Computed values

Q: What does RPBE give for O at the asymmetric 52.2° grain boundary (3 -4 0)/(2 -11 10) (Σ75) in CsCl-type NiAl (lowest arrangement found, 4.88 solute atoms per nm²) (remark: not checked against measurements; the solute changed the boundary's structure; a lower structure may exist)?
A: The segregation energy averaged over the solute atoms (from the most favourable site in bulk NiAl, negative for binding) is -2.75 eV.